Relaxed structures from a DFT study of interstitial Li at the threading mixed (a+c) dislocation in AlN (P63mc)

They can include metastable forms and reference structures, such as a clean host or a free molecule. Learned potentials proposed many of the starting structures, and made any amorphous part.

The defect in the dipole's cell (Al336LiN336, net moment 1 μB), relaxed in r2SCAN:
673
Lattice="18.421 -18.8895 1.8583 18.7425 18.8895 -2.6399 0 0 9.9566" pbc="T T T"
N 13.518 11.845 -1.677
N 22.903 11.651 -1.538
Al 27.484 7.229 -1.413
N 19.844 11.692 -1.407
N 16.714 11.751 -1.435
Al 25.939 9.849 -1.269
N 21.587 14.37 -1.263
N 15.394 14.532 -1.285
Al 13.486 9.974 -1.151
N 18.528 14.411 -1.212
Al 26.063 4.571 -1.056
Al 24.433 7.202 -1.084
Al 15.104 7.215 -0.998
Al 22.879 9.866 -0.996
Al 24.47 12.517 -1.013
Al 23.026 4.518 -0.853
Al 18.256 7.214 -0.882
Al 21.365 7.198 -0.912
Al 16.655 9.923 -0.926
Al 19.792 9.89 -0.881
Al 15.147 12.679 -0.893
N 20.412 17.097 -0.949
N 17.338 17.161 -0.913
Al 27.881 2.012 -0.793
Al 16.825 4.52 -0.802
Al 19.948 4.518 -0.776
Al 18.32 12.595 -0.763
Al 21.421 12.565 -0.807
Al 31.39 1.206 -0.658
Al 24.821 1.855 -0.699
Al 29.536 -0.532 -0.556
Al 34.484 0.971 -0.618
Al 18.664 1.821 -0.59
Al 21.747 1.82 -0.62
Al 17.06 15.336 -0.543
Al 20.117 15.282 -0.547
Al 26.587 -0.785 -0.442
N 31.874 4.669 -0.298
Al 18.937 18.013 -0.237
Al 28.297 -3.476 -0.147
Al 9.44 0.456 -0.072
Al 33.409 3.689 -0.083
N 7.096 4.417 -0.013
Al 6.556 0.779 0.061
Al 3.501 0.866 0.077
Al 13.172 -3.685 0.231
N 28.976 4.637 0.322
N 8.835 7.106 0.298
Al 5.432 3.538 0.393
Al 30.278 -6.046 0.509
N 10.375 4.276 0.48
N 27.436 7.244 0.467
N 10.409 9.934 0.451
N 8.724 -4.674 0.636
Al 8.622 3.439 0.603
N 25.899 9.876 0.615
Al 11.766 -6.381 0.708
Al 30.548 3.882 0.73
Al 7.195 6.212 0.698
N 11.964 7.127 0.653
N 7.177 -7.283 0.794
N 26.051 4.55 0.825
N 24.413 7.204 0.803
N 13.535 9.944 0.768
Al 29.013 6.396 0.884
N 15.126 7.195 0.915
N 22.855 9.883 0.896
N 24.421 12.556 0.874
Al 10.255 -9.029 0.975
Al 10.277 -3.88 1.003
N 32.696 -1.549 0.991
N 13.672 4.417 0.962
N 23.034 4.508 1.039
Al 10.362 6.133 1.04
N 18.267 7.206 1.021
N 21.363 7.197 0.984
Al 27.472 9 1.04
N 16.672 9.921 0.982
N 19.786 9.899 1.018
N 15.195 12.694 1.028
Li 30.099 -3.007 1.127
N 27.939 1.936 1.096
N 16.846 4.497 1.106
N 19.965 4.505 1.124
N 18.312 12.618 1.141
N 21.389 12.593 1.09
Al 8.748 -6.422 1.205
N 5.836 -4.582 1.175
N 31.421 1.36 1.241
N 24.844 1.835 1.2
Al 11.937 8.984 1.193
N 29.576 -0.618 1.325
N 34.51 1.051 1.288
N 12.495 1.616 1.325
N 15.595 1.766 1.308
N 18.685 1.802 1.312
N 21.769 1.804 1.28
Al 25.981 6.338 1.302
N 26.589 -0.785 1.449
Al 27.621 3.732 1.377
Al 13.552 6.264 1.418
Al 24.412 8.977 1.372
Al 13.561 11.754 1.377
N 20.076 15.322 1.352
N 17.041 15.366 1.362
Al 32.584 -3.31 1.467
N 7.8 -1.972 1.501
N 20.492 -0.906 1.511
N 23.558 -0.894 1.481
Al 12.153 3.445 1.537
Al 22.925 6.302 1.54
Al 15.082 9.018 1.471
N 4.74 -1.839 1.617
N 11.314 -1.333 1.629
N 14.339 -0.994 1.629
N 17.418 -0.917 1.557
Al 24.603 3.636 1.627
Al 16.711 6.314 1.599
Al 19.836 6.308 1.634
Al 18.228 9.006 1.594
Al 21.338 8.983 1.56
Al 22.923 11.644 1.551
Al 16.722 11.711 1.627
N 22.322 -14.391 1.716
N 19.203 -14.347 1.736
Al 7.396 -3.754 1.734
N 19.213 -3.615 1.737
N 22.288 -3.618 1.703
N 25.366 -3.587 1.739
N 28.325 -3.342 1.711
Al 34.322 -0.763 1.669
Al 15.312 3.586 1.714
Al 21.538 3.61 1.741
Al 19.85 11.675 1.672
N 18.897 18.054 1.66
Al 31.335 -0.504 1.787
N 9.412 0.487 1.79
Al 18.44 3.614 1.769
N 33.383 3.775 1.79
Al 21.584 14.349 1.825
N 16.147 -14.284 1.895
N 20.926 -11.694 1.87
N 24.075 -11.739 1.925
N 22.537 -9.028 1.92
N 20.919 -6.323 1.857
N 24.039 -6.327 1.881
N 16.157 -3.636 1.855
Al 23.35 0.92 1.912
Al 26.441 1.019 1.853
Al 29.574 1.362 1.898
Al 15.494 14.429 1.872
Al 18.535 14.383 1.876
Al 18.842 -17.983 1.971
N 17.829 -11.654 1.973
N 19.42 -9 1.95
N 25.686 -9.029 2.038
N 17.829 -6.314 1.95
N 27.2 -6.25 2.045
Al 4.417 -3.648 1.995
N 6.565 0.818 1.95
Al 14.118 0.836 2.005
N 3.52 0.895 1.975
Al 17.183 0.898 1.981
Al 20.263 0.907 1.958
N 16.336 -8.987 2.127
N 13.146 -3.761 2.098
Al 25.143 -1.759 2.141
Al 28.17 -1.595 2.126
Al 33.036 1.997 2.055
Al 20.4 17.071 2.132
Al 20.732 -15.3 2.224
N 14.766 -11.616 2.248
N 14.771 -6.347 2.179
Al 18.993 -1.804 2.193
Al 22.066 -1.801 2.155
Al 11.172 0.524 2.175
Al 17.342 17.126 2.168
Al 17.661 -15.266 2.308
Al 15.931 -1.826 2.274
Al 9.486 -1.482 2.333
Al 6.354 -1.018 2.286
N 5.455 3.572 2.3
Al 22.471 -12.619 2.424
N 13.264 -8.982 2.446
Al 17.72 -4.511 2.441
Al 20.778 -4.513 2.356
Al 23.871 -4.504 2.361
Al 12.891 -1.971 2.392
Al 3.262 -0.925 2.353
Al 19.369 -12.587 2.454
Al 20.974 -9.909 2.504
Al 24.098 -9.93 2.542
Al 19.391 -7.207 2.512
Al 22.489 -7.219 2.472
N 30.462 -6.116 2.489
Al 27.034 -4.387 2.452
N 8.638 3.442 2.494
N 30.415 3.701 2.498
Al 16.314 -12.546 2.645
Al 17.893 -9.887 2.615
Al 25.635 -7.191 2.561
N 11.715 -6.35 2.586
Al 14.709 -4.557 2.647
N 7.221 6.227 2.606
N 11.725 -11.607 2.666
Al 27.245 -9.935 2.737
Al 16.336 -7.21 2.686
Al 8.195 1.598 2.652
Al 5.117 1.743 2.665
Al 2.038 1.801 2.676
Al 28.808 -7.088 2.836
N 10.149 -3.665 2.773
Al 31.958 4.601 2.814
N 28.956 6.354 2.764
Al 14.837 -9.863 2.878
N 10.205 -9.004 2.856
N 27.425 8.973 2.923
Al 13.296 -12.49 3.04
Al 13.294 -7.217 3.008
Al 7.1 4.379 3.049
N 10.418 6.131 2.962
N 8.693 -6.368 3.084
Al 11.705 -4.562 3.103
N 11.978 8.968 3.111
Al 30.88 -4.399 3.235
N 27.524 3.655 3.243
N 25.929 6.303 3.189
Al 11.787 -9.863 3.264
N 32.505 -3.358 3.308
N 13.582 6.248 3.329
N 24.375 8.96 3.261
N 13.58 11.78 3.29
N 12.137 3.453 3.43
Al 29.086 4.609 3.438
N 22.888 6.278 3.434
Al 8.804 7.093 3.357
N 15.102 9.018 3.383
N 22.904 11.651 3.44
Al 10.265 -7.257 3.451
N 24.546 3.59 3.519
N 16.709 6.301 3.505
N 19.815 6.292 3.534
N 18.229 9.007 3.497
N 21.319 8.978 3.456
Al 10.375 9.914 3.506
N 16.733 11.732 3.536
N 7.295 -3.667 3.599
N 34.296 -0.737 3.558
N 15.293 3.564 3.621
N 21.495 3.579 3.64
Al 10.416 4.303 3.563
Al 27.485 7.228 3.566
N 19.848 11.692 3.571
N 31.333 -0.557 3.654
N 18.409 3.589 3.673
Al 11.946 7.133 3.713
Al 25.94 9.849 3.709
N 21.584 14.371 3.719
Al 8.846 -4.631 3.755
N 23.311 0.88 3.814
N 26.418 0.951 3.757
N 29.535 1.285 3.784
Al 13.505 9.938 3.844
N 18.518 14.412 3.778
N 15.41 14.469 3.751
N 18.863 -17.948 3.872
Al 7.227 -7.266 3.892
N 4.352 -3.601 3.886
N 14.093 0.8 3.9
N 17.149 0.865 3.881
N 20.224 0.873 3.859
N 33.028 2.036 3.938
Al 26.066 4.569 3.923
Al 24.434 7.201 3.894
N 25.139 -1.799 4.045
N 28.245 -1.702 4.037
N 11.153 0.553 4.049
Al 13.649 4.458 4.023
Al 15.11 7.204 3.985
Al 22.88 9.866 3.983
Al 24.47 12.517 3.966
N 20.41 17.095 4.033
N 20.748 -15.272 4.126
N 18.956 -1.838 4.091
N 22.039 -1.834 4.056
Al 32.726 -1.601 4.09
Al 23.03 4.516 4.126
Al 18.26 7.21 4.097
Al 21.367 7.197 4.067
Al 16.666 9.91 4.056
Al 19.795 9.888 4.098
Al 15.172 12.627 4.114
N 17.33 17.148 4.07
N 17.668 -15.227 4.203
N 15.892 -1.866 4.17
N 9.429 -1.379 4.234
N 6.297 -0.963 4.189
Al 27.891 2.008 4.191
Al 16.828 4.516 4.178
Al 19.951 4.516 4.202
Al 18.323 12.592 4.218
Al 21.421 12.565 4.173
N 19.368 -12.566 4.35
N 22.482 -12.597 4.326
Al 5.854 -4.604 4.274
N 17.679 -4.54 4.334
N 20.757 -4.535 4.254
N 23.882 -4.527 4.266
N 12.873 -2.027 4.271
N 3.211 -0.878 4.253
Al 31.404 1.223 4.331
Al 24.832 1.846 4.283
N 20.968 -9.901 4.403
N 24.107 -9.927 4.45
N 19.365 -7.216 4.408
N 22.48 -7.226 4.376
N 27.096 -4.449 4.387
Al 29.582 -0.533 4.432
Al 34.512 0.995 4.375
Al 12.497 1.681 4.396
Al 15.58 1.795 4.383
Al 18.667 1.819 4.389
Al 21.753 1.817 4.358
Al 20.105 15.281 4.436
N 16.296 -12.521 4.531
N 17.871 -9.88 4.507
N 25.642 -7.211 4.474
N 14.647 -4.594 4.531
Al 26.639 -0.813 4.545
N 8.144 1.662 4.543
Al 17.018 15.327 4.459
Al 17.381 -17.033 4.598
N 16.292 -7.224 4.574
Al 7.749 -2.047 4.602
Al 17.407 -0.894 4.635
Al 20.483 -0.89 4.589
Al 23.564 -0.881 4.561
N 1.995 1.843 4.575
N 5.077 1.79 4.564
N 27.27 -9.953 4.653
N 28.836 -7.136 4.75
Al 4.715 -1.87 4.696
Al 11.287 -1.212 4.726
Al 14.329 -0.952 4.706
N 31.871 4.671 4.68
Al 18.925 18.007 4.742
Al 19.245 -14.374 4.818
Al 22.345 -14.418 4.79
N 14.796 -9.87 4.764
Al 19.21 -3.599 4.816
Al 22.295 -3.602 4.776
Al 25.423 -3.567 4.8
N 13.249 -12.509 4.918
Al 20.942 -11.703 4.949
N 13.235 -7.245 4.891
Al 20.917 -6.309 4.934
Al 16.161 -3.61 4.94
Al 9.442 0.455 4.906
Al 33.41 3.698 4.898
Al 16.209 -14.316 4.987
Al 24.07 -11.748 4.994
Al 19.433 -8.995 5.032
Al 22.534 -9.021 4.995
Al 17.838 -6.3 5.034
Al 24.031 -6.31 4.954
N 11.618 -4.642 4.971
N 30.457 -4.304 5.026
Al 28.641 -3.484 5.003
Al 6.559 0.779 5.039
N 7.096 4.415 4.964
Al 17.866 -11.665 5.06
N 11.739 -9.887 5.146
Al 25.666 -9.027 5.103
Al 27.179 -6.255 5.106
Al 3.507 0.867 5.056
Al 16.364 -8.984 5.216
Al 13.174 -3.686 5.21
Al 14.821 -11.636 5.342
N 10.205 -7.288 5.33
Al 14.793 -6.327 5.274
N 28.972 4.638 5.3
N 8.831 7.099 5.274
Al 5.433 3.538 5.371
N 27.435 7.245 5.445
N 10.397 9.908 5.42
Al 13.308 -8.993 5.541
Al 30.368 -6.179 5.527
N 10.375 4.274 5.457
N 8.724 -4.673 5.615
Al 8.622 3.437 5.581
N 11.963 7.122 5.631
N 25.898 9.876 5.594
Al 11.766 -6.38 5.686
Al 30.544 3.887 5.713
Al 7.192 6.208 5.675
Al 11.784 -11.633 5.765
N 7.177 -7.283 5.773
N 26.05 4.55 5.804
N 24.413 7.205 5.781
N 13.522 9.949 5.76
N 13.672 4.417 5.941
Al 29.012 6.396 5.862
N 15.124 7.197 5.897
N 22.854 9.884 5.875
N 24.417 12.557 5.853
Al 10.255 -9.029 5.954
Al 10.277 -3.88 5.982
N 32.675 -1.585 5.968
N 23.036 4.505 6.018
Al 10.36 6.13 6.018
N 18.267 7.208 6.001
N 21.363 7.198 5.962
Al 27.471 9 6.018
N 16.67 9.923 5.962
N 19.783 9.901 5.997
N 15.163 12.656 6.014
Al 32.314 -3.422 6.139
N 27.938 1.939 6.076
N 16.847 4.498 6.085
N 19.966 4.505 6.102
N 18.297 12.615 6.12
N 21.382 12.593 6.069
Al 8.748 -6.422 6.184
N 5.835 -4.582 6.154
N 31.426 1.348 6.227
N 24.854 1.823 6.18
Al 11.93 8.979 6.175
N 29.557 -0.566 6.31
N 34.508 1.027 6.28
N 12.495 1.616 6.304
N 15.595 1.766 6.286
N 18.687 1.803 6.291
N 21.773 1.802 6.258
Al 25.98 6.337 6.281
N 20.04 15.318 6.333
N 26.631 -0.836 6.432
Al 27.618 3.731 6.357
Al 13.551 6.264 6.397
Al 24.411 8.978 6.351
Al 13.501 11.792 6.364
N 16.937 15.352 6.35
N 17.343 -16.993 6.496
N 7.8 -1.973 6.48
N 17.42 -0.917 6.535
N 20.498 -0.906 6.488
N 23.573 -0.899 6.458
Al 12.153 3.445 6.515
Al 22.925 6.301 6.518
Al 15.074 9.027 6.45
Al 21.336 8.984 6.538
Al 22.919 11.646 6.53
N 4.739 -1.839 6.596
N 11.314 -1.333 6.608
N 14.34 -0.994 6.607
Al 24.606 3.629 6.604
Al 16.71 6.317 6.578
Al 19.836 6.309 6.612
Al 18.224 9.01 6.573
Al 16.701 11.72 6.613
N 18.867 18.046 6.638
N 22.323 -14.391 6.694
N 19.207 -14.343 6.715
Al 7.395 -3.754 6.714
N 19.218 -3.615 6.714
N 22.303 -3.618 6.676
N 25.412 -3.592 6.698
Al 34.288 -0.803 6.651
Al 15.313 3.586 6.692
Al 18.441 3.614 6.747
Al 21.539 3.609 6.719
Al 19.84 11.68 6.65
Al 15.266 14.454 6.729
N 20.926 -11.692 6.848
N 20.921 -6.322 6.834
N 16.159 -3.635 6.832
Al 31.314 -0.545 6.765
N 9.412 0.487 6.768
Al 26.455 0.992 6.822
N 33.384 3.769 6.769
Al 18.472 14.385 6.844
Al 21.563 14.351 6.801
N 16.149 -14.279 6.874
N 24.073 -11.741 6.902
N 19.42 -8.998 6.928
N 22.537 -9.027 6.898
N 17.83 -6.313 6.928
N 24.043 -6.329 6.86
N 28.585 -3.491 6.902
N 6.565 0.817 6.929
Al 20.265 0.906 6.935
Al 23.354 0.916 6.889
Al 29.57 1.347 6.875
Al 18.855 -17.977 6.951
N 17.83 -11.653 6.951
N 25.681 -9.038 7.013
N 27.194 -6.29 7.011
Al 4.414 -3.648 6.975
Al 14.119 0.836 6.983
N 3.52 0.894 6.954
Al 17.184 0.899 6.959
Al 33.033 1.988 7.029
N 16.336 -8.986 7.105
N 13.146 -3.761 7.076
Al 22.071 -1.802 7.13
Al 25.155 -1.767 7.119
Al 28.242 -1.641 7.1
Al 17.297 17.115 7.137
Al 20.379 17.07 7.106
Al 20.734 -15.298 7.202
N 14.765 -11.615 7.226
N 14.771 -6.346 7.157
Al 18.996 -1.804 7.17
Al 11.172 0.524 7.153
Al 17.666 -15.259 7.289
Al 20.784 -4.511 7.331
Al 23.883 -4.503 7.33
Al 15.933 -1.826 7.252
Al 9.485 -1.482 7.311
Al 6.353 -1.018 7.265
Al 3.258 -0.926 7.333
N 5.454 3.571 7.278
Al 19.37 -12.585 7.432
Al 22.47 -12.62 7.402
N 13.264 -8.981 7.425
N 30.395 -6.187 7.411
Al 17.723 -4.51 7.419
Al 27.012 -4.442 7.408
Al 12.892 -1.971 7.37
Al 20.974 -9.908 7.482
Al 24.094 -9.935 7.521
Al 19.392 -7.205 7.49
Al 22.488 -7.218 7.451
Al 25.625 -7.206 7.545
N 8.637 3.441 7.472
N 30.415 3.706 7.479
Al 16.315 -12.543 7.624
N 11.723 -11.607 7.645
Al 17.893 -9.886 7.593
N 11.714 -6.349 7.564
Al 14.71 -4.557 7.625
Al 8.195 1.598 7.63
Al 5.116 1.742 7.643
N 7.219 6.224 7.585
Al 27.237 -9.948 7.716
Al 16.337 -7.209 7.664
Al 2.035 1.798 7.655
N 28.955 6.355 7.742
N 10.204 -9.003 7.835
Al 28.779 -7.131 7.823
N 10.148 -3.665 7.752
Al 31.96 4.6 7.793
Al 14.836 -9.862 7.856
Al 30.298 -4.328 7.935
N 10.416 6.13 7.941
N 27.424 8.974 7.901
Al 13.295 -12.488 8.018
Al 13.293 -7.217 7.986
N 32.151 -3.477 8.013
Al 7.099 4.377 8.027
N 8.691 -6.367 8.063
Al 11.704 -4.561 8.082
N 11.967 8.972 8.092
Al 11.787 -9.862 8.243
N 27.522 3.661 8.223
N 25.928 6.305 8.167
N 24.374 8.961 8.239
N 13.58 6.251 8.308
Al 8.802 7.09 8.336
Al 10.264 -7.256 8.429
N 12.137 3.454 8.408
Al 29.085 4.611 8.417
N 22.886 6.279 8.412
N 15.088 9.037 8.36
N 21.317 8.979 8.434
N 34.222 -0.789 8.538
N 24.542 3.594 8.495
Al 10.416 4.303 8.542
N 16.704 6.307 8.483
N 19.811 6.295 8.512
N 18.221 9.014 8.476
Al 10.362 9.916 8.489
N 7.29 -3.667 8.579
N 31.286 -0.581 8.641
N 15.291 3.566 8.598
N 21.492 3.581 8.618
Al 8.843 -4.631 8.734
N 26.4 0.963 8.723
N 18.407 3.591 8.651
Al 11.944 7.138 8.691
N 20.219 0.875 8.836
N 23.301 0.884 8.791
N 29.524 1.289 8.766
N 18.863 -17.952 8.852
Al 7.224 -7.265 8.871
N 4.339 -3.601 8.865
N 14.091 0.801 8.878
N 17.146 0.866 8.858
N 33.013 2.027 8.91
N 22.021 -1.833 9.031
N 25.101 -1.799 9.022
N 28.164 -1.662 8.981
Al 32.62 -1.716 9.014
N 11.152 0.554 9.028
Al 13.648 4.46 9.001
N 20.748 -15.274 9.105
N 15.888 -1.866 9.148
N 18.948 -1.838 9.068
N 17.667 -15.233 9.183
N 20.735 -4.538 9.23
N 23.816 -4.533 9.233
N 12.871 -2.027 9.249
N 9.427 -1.378 9.212
N 6.292 -0.963 9.167
N 3.198 -0.88 9.232
N 19.366 -12.569 9.328
N 22.48 -12.6 9.304
Al 5.846 -4.603 9.252
N 17.672 -4.541 9.311
N 26.862 -4.506 9.289
N 20.964 -9.904 9.381
N 24.1 -9.935 9.428
N 19.36 -7.218 9.386
N 22.468 -7.232 9.353
Al 12.496 1.682 9.374
Al 15.579 1.796 9.361
N 16.296 -12.523 9.51
N 17.869 -9.882 9.485
N 25.615 -7.231 9.457
N 14.644 -4.594 9.509
Al 23.538 -0.876 9.539
N 8.142 1.662 9.521
N 5.073 1.79 9.542
Al 17.377 -17.042 9.578
N 27.262 -9.963 9.633
N 16.29 -7.225 9.552
Al 7.746 -2.046 9.58
Al 17.402 -0.893 9.613
Al 20.472 -0.888 9.567
N 1.987 1.839 9.554
N 14.796 -9.871 9.742
N 28.785 -7.163 9.739
N 29.92 -4.374 9.696
Al 4.707 -1.87 9.674
Al 11.285 -1.212 9.703
Al 14.327 -0.952 9.684
Al 19.244 -14.377 9.797
Al 22.344 -14.42 9.769
Al 19.198 -3.598 9.795
Al 22.261 -3.601 9.756
Al 25.318 -3.571 9.792
N 13.249 -12.509 9.896
Al 20.941 -11.705 9.927
N 13.234 -7.245 9.87
Al 20.909 -6.31 9.912
Al 24.014 -6.313 9.93
N 11.618 -4.642 9.949
Al 16.156 -3.61 9.919
Al 16.209 -14.319 9.966
Al 24.068 -11.752 9.972
Al 17.865 -11.667 10.038
Al 19.431 -8.997 10.01
Al 22.531 -9.025 9.973
Al 17.835 -6.301 10.012
N 11.739 -9.887 10.124
Al 25.659 -9.035 10.083
Al 27.14 -6.254 10.085
Al 16.364 -8.985 10.194
Al 14.821 -11.637 10.32
N 10.205 -7.288 10.308
Al 14.792 -6.327 10.252
Al 13.308 -8.993 10.52
Al 11.784 -11.634 10.743
N 17.326 -17.006 11.473
